First-principles data

Ag2CaP4O12 in #125, for T = 600 K / DFT (r2SCAN) / lattice thermal conductivity κ_L in the a direction 1.2 W/mK / κ_L,b 1.2 W/mK / κ_lat (c axis) 1.1 W/mK
Ag3CuF8 in R-3m, at 300 K / DFT (r2SCAN) (remark: metallic, and in good metals electrons carry most of the heat; the lattice part leaves out scattering by electrons, so may be too high) / lattice thermal conductivity κ_L in the a direction 2.3 W/mK / κ_L,b 2.3 W/mK / κ_lat (c axis) 3.1 W/mK
MgInVO4 in P4122, at 300 K / r²SCAN+U / lattice thermal conductivity 17 W/mK / monoisotopic lattice thermal conductivity 17 W/mK / polycrystalline lattice thermal conductivity (100 nm grain size) 8.4 W/mK / lattice thermal diffusivity (D_lat) 6.4 mm²/s / C_V per unit volume 2.73 MJ/(m³ K) / heat-capacity-weighted anharmonic phonon linewidth as a percentage of frequency 1.2
ScPSe2S2 in #2, for T = 600 K / r²SCAN+rVV10 / lattice thermal conductivity 1.1 W/mK / monoisotopic lattice thermal conductivity 1.1 W/mK / polycrystalline lattice thermal conductivity (100 nm grain size) 0.95 W/mK / lattice thermal diffusivity (D_lat) 0.67 mm²/s / C_V per unit volume 1.67 MJ/(m³ K) / heat-capacity-weighted anharmonic phonon linewidth as a percentage of frequency 4.4